Calculated properties

crystal, system, method, remark, result
reaction Ru(cymene)(chd)* → Ru(cyclo[C(CH(CH3)2)CHCHC(CH2)CHCH])(chd)* + H* on Ru(0001) precovered with 0.6 cymene per nm², "1.59 nm² cell, chd: 1,3-cyclohexadiene, cymene: p-cymene", harmonic transition-state theory on RPBE//rev-vdW-DF2, "may be too fast, as any rise to the separated fragments isn't counted; the reactant is unbound in this method, so this means little", log10 k_f(200 °C) in s⁻¹ 7.8; log10 k_f(300 °C) in s⁻¹ 8.7; log10 k_f(400 °C) in s⁻¹ 9.4
reaction MoBr4* + B* → MoBr3* + BBr* on the Mo(110) surface, -, harmonic transition-state theory on rev-vdW-DF2, "this method missed its lab check on barriers; only an estimate, as no saddle converged; a reactant or product has no intact minimum; further bonds break past the saddle", "200 °C forward rate constant per site at unit coverages, log10(k/s⁻¹) 3.7; 300 °C forward rate constant per site at unit coverages, log10(k/s⁻¹) 5.2; 400 °C forward rate constant per site at unit coverages, log10(k/s⁻¹) 6.3"